Simulation summary

Task: estimate the r2SCAN+rVV10 result for NiTe₂O₆F₂ (space group #147).
Answer: mean electron mass 0.54 m_e

Task: estimate the DFT (LDA) result for NaBrF₂ (space group #166) (at 10 GPa).
Answer: mean electron mass 0.69 m_e

Q: What does DFT-r2SCAN give for MgCu₂TiO₄ (space group #82)?
A: The mean electron mass is 0.52 m_e.

Q: What does DFT-r2SCAN give for Cs₆O₂ClBr (space group #65)?
A: The mean electron mass is 0.38 m_e.

Q: What does DFT-HSE06 give for Al4SnSiTe2 (space group I-4) (remark: doubtful)?
A: The mean electron mass is 0.35 m_e.

Q: What does DFT-r2SCAN give for CdTiN₂ (space group #33) (remark: doubtful: two programs disagree under PBEsol)?
A: The mean electron mass is 1.71 m_e.

Q: What does DFT-r2SCAN give for AlGaS2Te (space group P43) (remark: doubtful)?
A: The mean electron mass is 0.54 m_e.

Task: estimate the DFT-r2SCAN result for LaScOSe₂ (space group #129).
Answer: mean electron mass 0.46 m_e

Task: estimate the HISS result for Sr₂AsCl (space group #166) (remark: doubtful).
Answer: mean electron mass 0.32 m_e

Task: estimate the DFT-PBEsol result for K₃SbO₄ (space group #218) (-3% (001) biaxial strain).
Answer: mean electron mass 0.49 m_e

Q: What does TASK give for Al₂Te₃ (space group #44) (remark: doubtful)?
A: The mean electron mass is 0.35 m_e.

Q: What does DFT-PBEsol give for Cd2Ge3O8 (space group C2/m) (+1.2% uniaxial strain along [100])?
A: The mean electron mass is 0.23 m_e.

Task: estimate the DFT-PBEsol result for LaTaN2O (space group Fmmm) (+3% uniaxial strain along [100], other dimensions held).
Answer: mean electron mass 0.34 m_e

Task: estimate the r2SCAN+rVV10+SOC result for MgHg₂ZnTe₄ (space group #115) (+1% uniaxial deformation along [001]).
Answer: mean electron mass 0.06 m_e

Task: estimate the DFT-PBEsol result for Sb4Ta2O11 (space group P-1) (+1.5% biaxial strain in the (001) plane) (remark: doubtful).
Answer: mean electron mass 1.08 m_e

Task: estimate the DFT-HSE06 result for tetragonal CaTiO₃ perovskite (ε = +1.5% along [110], all other strain components zero) (remark: doubtful).
Answer: mean electron mass 0.77 m_e

Task: estimate the DFT-PBEsol result for Cd₄SnSiO₈ (space group #10) (at 3 GPa).
Answer: mean electron mass 0.17 m_e

Q: What does DFT-r2SCAN give for Ag₂CdSiSe₂Te₂ (space group #8)?
A: The mean electron mass is 0.10 m_e.

Q: What does SCAN give for SnMgS₂ (space group #122)?
A: The mean electron mass is 0.51 m_e.

Task: estimate the HSE06+D3(BJ) result for C26H16O2 (space group P21/c) (+1% biaxial strain in the (010) plane) (remark: doubtful: the cell isn't fully relaxed).
Answer: mean electron mass 1.47 m_e

Task: estimate the rSCAN result for Fr₃KBr₄ (space group #65) (-3% uniaxial deformation along [010]).
Answer: mean electron mass 0.35 m_e

Q: What does TASK give for B₅PAs₃Sb (space group #160)?
A: The mean electron mass is 0.30 m_e.

Q: What does DFT-PBEsol give for YScRh2Te2 (space group P-4m2)?
A: The mean electron mass is 0.22 m_e.

Q: What does DFT-r2SCAN give for CaTi₂O₅ (space group #2) (remark: doubtful)?
A: The mean electron mass is 1.35 m_e.

Task: estimate the r2SCAN+D3(BJ) result for C₂₂H₁₂N₂O₂S (space group #2) (at 1.5 GPa) (remark: doubtful).
Answer: mean electron mass 3.86 m_e

Task: estimate the GLLB-SC result for SrCu₂O₂ (space group #141) (+2.25% uniaxial deformation along [110]).
Answer: mean electron mass 1.05 m_e

Task: estimate the HSE06+D3 result for C4H9NS3 (space group P212121).
Answer: mean electron mass 1.57 m_e

Task: estimate the DFT-PBEsol result for YLuAl2O6 (space group P-3m1) (+1% uniaxial strain along [1-100]).
Answer: mean electron mass 0.38 m_e

Q: What does r2SCAN+D3(BJ) give for C10H10Cl6IN2P (space group C2/m)?
A: The mean electron mass is 1.18 m_e.

Q: What does DFT-r2SCAN give for Mg2CuAlSe4 (space group I-42m)?
A: The mean electron mass is 0.18 m_e.

Q: What does vdW-DF3-opt1 give for Y₄Hf₃Ti₃O₁₈ (space group #8) (remark: doubtful)?
A: The mean electron mass is 1.15 m_e.

Task: estimate the DFT-r2SCAN result for Ti₂Pt₂InSb (space group #122) (+2.4% biaxial (001) strain at constant perpendicular cell length) (remark: doubtful).
Answer: mean electron mass 0.81 m_e